When Bi2Sb2S3Te3 (space group #8) (uniaxial [010] strain of +1.5%) is calculated with PBE+D3(BJ), the energy relative to the unstrained cell is 1.172 meV/atom and the uniaxial stress, positive in tension is 0.880 GPa.
When NiPtCoFe (space group #47) (+2% strain along [010], no Poisson relaxation) is calculated with EAM (force field), the energy relative to the unstrained cell is 3.096 meV/atom and the uniaxial stress, positive in tension is 4.186 GPa.
We ran MACE-MPA-0+D3(BJ) (machine-learned potential) on NbTaLi2O6 (space group #5) (uniaxial [010] strain of +1%) and found that its energy relative to the unstrained cell is 0.654 meV/atom and its uniaxial stress, positive in tension is 1.722 GPa.
We ran MACE-MPA-0 (machine-learned potential) on Sn4PbS5 (space group #139) ((001) biaxial strain, ε = +1.6%) and found that its energy relative to the unstrained cell is 5.081 meV/atom and its mean in-plane stress, positive in tension is 1.925 GPa.